Calculated properties

transition-state theory on r²SCAN+rVV10 predicts that a single H₂ molecule on a free-standing h-BN monolayer with a pore formed by removing one six-membered ring and passivating each of the 6 edge atoms with one H (remark: not checked against measurements; rough, by a factor of ten or more; no tunnelling) has a log10 of the through-sheet barrier-crossing rate (s⁻¹ per pore, from the gas phase at 1 bar, 25 °C) of -5.0, a log10 of the pre-exponential factor in s⁻¹ for permeation per pore from the gas at 1 bar and 25 °C of 5.8, a log10 of the through-sheet barrier-crossing rate (s⁻¹ per pore, from the gas phase at 1 bar, 400 °C) of 1.9 and a log10 of the pre-exponential factor in s⁻¹ for permeation per pore from the gas at 1 bar and 400 °C of 6.7. transition-state theory on RPBE-D3(0) on r²SCAN+rVV10 geometries predicts that one N2 molecule on free-standing graphene with a divacancy whose 4 rim atoms are replaced by O (remark: not checked against measurements; rough, by a factor of ten or more; no tunnelling) has a log10 of the through-sheet barrier-crossing rate (s⁻¹ per pore, from the gas phase at 1 bar, 25 °C) of -76.4 and a log10 of the through-sheet barrier-crossing rate (s⁻¹ per pore, from the gas phase at 1 bar, 400 °C) of -31.4.